Calculated properties

Compound & Space group & Case & Functional & Result \\
\hline
yttrium arsenide (Y$_4$As$_3$) & R$\bar{3}$m, rhombohedral & (0001) surface & r2SCAN & work function 3.30 eV \\
Ca$_2$Mg(PO$_4$)$_2$ & P2$_1$/c, monoclinic & - & r2SCAN & shear modulus 43 GPa; Young's modulus 108 GPa \\
magnesium beryllium selenide (Mg$_3$BeSe$_4$) & I$\bar{4}$2m, tetragonal & - & HSE06+D3 & computed band gap 3.91 eV \\
potassium lanthanum sulfide (KLaS$_2$) & R$\bar{3}$m, rhombohedral & gap: HSE06, wavelength: 589, thickness: 500 & r²SCAN with independent particles and HSE06's gap, at long wavelengths & long-wave refractive index by independent particles 2.12; long-wave birefringence by independent particles 0.116 \\
ZrSeS & P3m1 & - & HSE06 & computed least direct gap 2.05 eV \\
titanium tungsten carbide (Ti$_4$WC$_5$) & I4/m, tetragonal & (001) surface & r2SCAN & work function 3.89 eV \\
yttrium palladium germanide (Y$_3$PdGe$_3$) & Imm2, orthorhombic & - & r2SCAN & bulk modulus 88 GPa \\
vanadium molybdenum boride (VMo$_5$B$_4$) & P4/m, tetragonal & - & r2SCAN & formation energy -0.51 eV per atom \\
Hg$_2$SiTe$_4$ & I$\bar{4}$, tetragonal & - & r²SCAN+rVV10 & computed band gap 0.86 eV \\
K$_2$ZnGe$_2$O$_6$ & C222$_1$, orthorhombic & - & r²SCAN+rVV10 & magnetic moment 0.00 μB per atom \\
barium manganese oxide (Ba$_3$Mn$_2$O$_8$) & R$\bar{3}$m, rhombohedral & start: r²SCAN & spin-polarised G0W0@r²SCAN & margin from the conduction edge up to the lowest empty d level by G0W0 from r2SCAN 0.00 eV \\
orthorhombic Al$_2$Mo$_3$O$_{12}$ & - & (100) surface & r2SCAN & ionization energy 8.49 eV \\